First-principles data

At the SevenNet-0 (machine-learned potential) level, B2 ruthenium monoaluminide (+2.4% biaxial strain in the (001) plane) (remark: without LO-TO splitting) shows an ω_max(Γ) of 169 1/cm.

According to GGA-PBE, the Ta-W compound TaW7 (Im-3m) has an E_form of -0.1 eV per atom.